{"compound": "Sb2OSe2", "space_group": "C2/m", "method": "r2SCAN+rVV10", "F_vib(200 K) [meV atom⁻¹]": 4}
{"compound": "ordered Hg0.5Zn0.5Te", "space_group": "No. 160", "method": "r2SCAN+rVV10", "one-dimensional rms displacement of Hg atoms at 298 K [angstrom]": 0.203, "one-dimensional rms displacement of Zn atoms at 298 K [angstrom]": 0.146, "one-dimensional rms displacement of Te atoms at 298 K [angstrom]": 0.144}
{"compound": "hexagonal GeSb2Te4", "system": "Mössbauer signal from 121Sb nuclei", "method": "r2SCAN+rVV10", "eQV_zz(Sb) [mm/s]": -0.21, "electric field gradient (EFG) Vzz at antimony nuclei [×10²¹ V/m²]": 0.48, "ηQ(Sb)": 0.00}
{"compound": "AgBiMgTe3", "space_group": "No. 11", "method": "r2SCAN+rVV10", "electric field gradient (EFG) Vzz at silver nuclei [×10²¹ V/m²]": 14.4, "ηQ(Ag)": 0.51, "electric field gradient (EFG) Vzz at bismuth nuclei [×10²¹ V/m²]": -17.1, "ηQ(Bi)": 0.14, "Bi quadrupolar coupling constant CQ (absolute value) [MHz]": 175, "highest-frequency Bi NQR line [MHz]": 29.0}
{"compound": "YSbOSe2", "space_group": "No. 129", "method": "r2SCAN+rVV10", "visible light transmittance of a 10 nm film [%]": 46}
{"compound": "Cu2HgSiTe2Se2", "space_group": "No. 42", "method": "r2SCAN+rVV10", "root mean square displacement (RMSD) of Si along the crystallographic a axis at 298 K [angstrom]": 0.102, "root-mean-square displacement of silicon atoms along b at 298 K [angstrom]": 0.097, "rms displacement of Si along c at 298 K [angstrom]": 0.096, "root mean square displacement (RMSD) of Te along the crystallographic a axis at 298 K [angstrom]": 0.116, "root-mean-square displacement of tellurium atoms along b at 298 K [angstrom]": 0.104, "rms displacement of Te along c at 298 K [angstrom]": 0.107}
{"compound": "tetragonal Pb2ZrTiO6 (110) [perovskite (100)] with a bcc Li (111) overlayer", "method": "r2SCAN+rVV10 with HSE06 band edges", "remark": "this method failed a lab check: a barrier's change between two metals on one substrate", "electron injection barrier [eV]": 0.40}
{"compound": "KPuVBr6", "space_group": "No. 163", "method": "r2SCAN+U+rVV10 shifted to the HSE06 gap", "ordinary-ray index of refraction at a wavelength of 589 nm": 1.85, "refractive index along the c axis at 589 nm": 1.78}
{"compound": "CsNi2F6", "space_group": "No. 227", "method": "r²SCAN", "Curie point temperature [K]": 230, "magnetic ordering temperature in the mean-field approximation [K]": 312, "TCW [K]": 312, "magnon band width [meV]": 152, "spin-wave stiffness constant D [meV Å²]": 333, "exchange stiffness constant Aex [pJ/m]": 3.1}
{"compound": "Ag3(AsF6)F6", "space_group": "No. 2", "method": "r2SCAN shifted to the HSE06 gap", "refractive index at 589 nm": 1.88}
{"compound": "Sr6PtAs2N", "space_group": "P21/c", "method": "r2SCAN+rVV10", "cell volume per atom [Å³/atom]": 29.5}
{"compound": "KAsO3", "space_group": "No. 19", "method": "r²SCAN", "root mean square displacement (RMSD) of O along the crystallographic a axis at 298 K [angstrom]": 0.141, "root-mean-square displacement of oxygen atoms along b at 298 K [angstrom]": 0.185, "rms displacement of O along c at 298 K [angstrom]": 0.184}
{"compound": "La2PdPt6B", "space_group": "R-3m", "method": "r²SCAN", "B quadrupolar coupling constant CQ (absolute value) [MHz]": 0.142}
{"compound": "Ba8Rh2Ag", "space_group": "No. 12", "method": "r²SCAN", "electric field gradient (EFG) Vzz at rhodium nuclei [×10²¹ V/m²]": 7.07, "ηQ(Rh)": 0.77, "electric field gradient (EFG) Vzz at silver nuclei [×10²¹ V/m²]": 7.57, "ηQ(Ag)": 0.38}
{"compound": "Bi (0001) bonded to C (0001) (graphite structure)", "method": "r2SCAN+rVV10", "remark": "this method failed its lab check", "interfacial cleavage energy [J m⁻²]": 0.28, "min(W_sep, 2γ_metal) [J m⁻²]": 0.28, "observed": "Bi on C (graphite): work of adhesion 0.095 J/m² (liquid metal, contact angle)"}
{"compound": "Mn2ZnN", "space_group": "C2/m", "method": "r2SCAN+SOC", "Mn orbital moment for magnetization along [103] [Bohr magnetons]": 0.002, "Mn orbital moment for magnetization along the b axis [Bohr magnetons]": 0.002}